Calculated properties

Atomic site-swapping disorder in ScAl (#221) (long-range order parameter 0.00, where 1 is ordered and 0 random, begun with parallel moments) was studied in PBEsol (remark: the lattice partly rebuilt itself on relaxing; a cell changed shape, which a film might not allow; relaxed without spin), where its typical Al–Al nearest-neighbor distance equals 2.67 Å, its typical separation of Al from its nearest Sc neighbour equals 2.84 Å and its typical Sc–Sc nearest-neighbor distance equals 3.03 Å.